formula	space group	case	method	lowest q = 0 optical phonon frequency ν_opt (minus sign if imaginary) [cm^-1]
InGa4As5	R3m	-	DFT-PBE	36.53
GaTaC2	P63mc	-	revPBE	53.85
SrB6	Pm-3m	-1.6% uniaxial strain along [110]	DFT-PBEsol	151.9
GeSi5	I-4m2	-	GFN1-xTB (tight binding)	96.30
MgZn2N2	P-3m1	-	PET-OMAD-S (machine-learned potential)	145.4
wurtzite CuCl	P63mc	+3% biaxial strain in the (0001) plane, other dimensions held	GFN1-xTB (tight binding)	55.41
KCuH3	I4/mcm	+1.2% uniaxial strain along [110]	PET-OMat-S+D3(BJ) (machine-learned potential)	103.8
Ti3VB4	Pm	-	DFT-PBE	254.3